{"formula": "CdSnP2 chalcopyrite", "case": "ε_biax = +2% in the (100) plane", "xc": "TASK", "harmonic mean of the directional hole effective masses [m_0]": 0.212}